Computed values

With r2SCAN with spin-orbit coupling, we obtain for the magnesium zinc antimonide Mg$_{2}$ZnSb$_{2}$ (P3m1) a signed inversion gap at the r2SCAN level (positive if normal, negative if inverted) of 0.93 eV.
Calculations on CsLiHgS2 (P3m1) with r2SCAN+rVV10 yield a total magnetic moment per atom of 0.00 μB/atom.
Calculations on BaAs2 (P21/c) with hybrid DFT (HSE06) yield a calculated min. direct gap of 1.02 eV.
With DFT (r2SCAN), we obtain for Ca1 O6 Pb2 Te1 (R-3) an ion-clamped dielectric constant of 4.83, a min ω$_{opt}$(Γ) of 66 cm⁻¹ and a highest Γ-point phonon frequency including LO–TO splitting of 722 cm⁻¹.